Calculated properties

[r2SCAN+rVV10] SiI4 adsorbed on hydroxylated m-HfO2(-111), 2.3 terminal + 2.3 bridging OH nm⁻², coverage 0.76 per nm², reacted: split into SiI3 (on Hf and O) and I (on Hf), 1 I-Si bond opened (remark: not checked against measurements; other products may be lower): ΔE_ads, reactive, from the gas phase (exothermic < 0) = -2.65 eV
[r2SCAN+rVV10] NO on Si(100)-(2×1) where every dimer carries one OH on one atom and one H on the other, the OH always on the same side of the row, coverage 0.85 per nm², reacted: its N on 2 Si, its O on 1 Si, inserted into a surface bond, and in the surface 2 Si-Si bonds opened (remark: not checked against measurements; other products may be lower): ΔE_ads, reactive, from the gas phase (exothermic < 0) = -1.84 eV